Within DFT (LDA), Mg<sub>2</sub>Pb<sub>3</sub>S<sub>4</sub>Se (space group Imm2) (remark: doubtful: it includes the strain energy of another functional's geometry) is found to have an E<sub>form</sub> of -0.78 eV/atom.
Within MACE-MPA-0 (machine-learned potential), Sc2FeZn4Ge2 (space group I4/mmm) is found to have an E<sub>form</sub> of -0.29 eV/atom.
CoPdSn<sub>2</sub> (space group P-3m1) was studied in DFT (PBEsol), where its E<sub>form</sub> equals -0.31 eV/atom.
CrRh2Te4 (space group C2/m) was studied in BLYP (remark: doubtful: it includes the strain energy of another functional's geometry), where its E<sub>form</sub> equals -0.07 eV/atom.
Within DFT (PBEsol), YIn<sub>4</sub> (space group P2<sub>1</sub>/m) is found to have an E<sub>form</sub> of -0.34 eV/atom.
Within DFT (r2SCAN), Pb<sub>2</sub>GeZnTe<sub>4</sub> (space group Cmmm) is found to have an E<sub>form</sub> of -0.21 eV/atom.
Within hybrid DFT (HSE06), Cd<sub>2</sub>Zn<sub>4</sub>Se<sub>3</sub>Te<sub>3</sub> (space group P3m1) is found to have an E<sub>form</sub> of -0.68 eV/atom.
Sr2Pd4As3Sb (space group P-4m2) was studied in LAK (remark: doubtful: it includes the strain energy of another functional's geometry), where its E<sub>form</sub> equals -0.69 eV/atom.
Sc<sub>2</sub>Ni<sub>3</sub>Cu<sub>3</sub> (space group R32) was studied in DFT (r2SCAN), where its E<sub>form</sub> equals -0.27 eV/atom.
Within DFT (r2SCAN), RhCo<sub>3</sub>C (space group Pm-3m) (remark: doubtful) is found to have an E<sub>form</sub> of 0.20 eV/atom.
Sc5MnPd4 (space group P4/mmm) was studied in r2SCAN+rVV10, where its E<sub>form</sub> equals -0.74 eV/atom.
LaPdPb2 (space group Cmcm) was studied in vdW-DF (remark: doubtful: it includes the strain energy of another functional's geometry), where its E<sub>form</sub> equals -0.38 eV/atom.
Within PET-OMat-S (machine-learned potential), B<sub>7</sub>NP<sub>6</sub> (space group I-4m2) is found to have an E<sub>form</sub> of -0.34 eV/atom.
Within r2SCAN+rVV10, GeHfS<sub>2</sub>Te<sub>2</sub> (space group P-3m1) is found to have an E<sub>form</sub> of -0.56 eV/atom.
Hf5Sb4 (space group I4/m) was studied in DFT (PBEsol), where its E<sub>form</sub> equals -0.45 eV/atom.
Within DFT (PBEsol), CdZr<sub>3</sub>N (space group Cmcm) is found to have an E<sub>form</sub> of -0.92 eV/atom.
Within hybrid DFT (HSE06), BaRhIrSn<sub>2</sub> (space group P4/nmm) (remark: doubtful: it includes the strain energy of another functional's geometry) is found to have an E<sub>form</sub> of -0.63 eV/atom.
Within MACE-MPA-0 (machine-learned potential), Sr<sub>2</sub>AuO<sub>2</sub>I (space group R-3m) is found to have an E<sub>form</sub> of -2.00 eV/atom.
Within OFR2, HgMn<sub>2</sub>GeO<sub>6</sub> (space group R3) (remark: doubtful: it includes the strain energy of another functional's geometry) is found to have an E<sub>form</sub> of -1.46 eV/atom.
Pb<sub>2</sub>Cu<sub>2</sub>Cr<sub>2</sub>TeS<sub>5</sub> (space group Pm) was studied in WC (remark: doubtful: it includes the strain energy of another functional's geometry), where its E<sub>form</sub> equals -0.45 eV/atom.
W3MoS6Se2 (space group P3m1) was studied in DFT (r2SCAN) (remark: doubtful: it includes the strain energy of another functional's geometry), where its E<sub>form</sub> equals -0.86 eV/atom.
Within MACE-MPA-0 (machine-learned potential), Eu<sub>2</sub>MgH<sub>6</sub> (space group P-3m1) is found to have an E<sub>form</sub> of -0.54 eV/atom.
Ga<sub>2</sub>SSe<sub>2</sub> (space group Immm) was studied in SCAN (remark: doubtful: it includes the strain energy of another functional's geometry), where its E<sub>form</sub> equals -0.39 eV/atom.
SnTaVS<sub>6</sub> (space group P-31m) was studied in TM (remark: not the ground state; doubtful: it includes the strain energy of another functional's geometry), where its E<sub>form</sub> equals -0.77 eV/atom.
Within DFT (PBEsol), HfTi<sub>5</sub>C<sub>4</sub> (space group P3m1) is found to have an E<sub>form</sub> of -0.75 eV/atom.
PbHg<sub>3</sub>Te<sub>4</sub> (space group P-43m) was studied in hybrid DFT (HSE06), where its E<sub>form</sub> equals -0.23 eV/atom.
Within r2SCAN+D3(BJ), TiPtO<sub>4</sub> (space group P2/m) is found to have an E<sub>form</sub> of -2.00 eV/atom.
Within DFT (r2SCAN), Rh<sub>3</sub>NiGa<sub>2</sub> (space group P-3m1) is found to have an E<sub>form</sub> of -0.54 eV/atom.
Ag7Tl (space group Fm-3m) was studied in RPA@r2SCAN, where its E<sub>form</sub> equals 0.02 eV/atom.
Within DFT (r2SCAN), PdNi3S4 (space group P-43m) is found to have an E<sub>form</sub> of -0.23 eV/atom.
Within DFT (r2SCAN), ZrTaNi<sub>2</sub>Si<sub>4</sub> (space group P4mm) is found to have an E<sub>form</sub> of -0.59 eV/atom.
Zn3NbAu4 (space group P4/mmm) was studied in DFT (LDA) (remark: doubtful: it includes the strain energy of another functional's geometry), where its E<sub>form</sub> equals -0.22 eV/atom.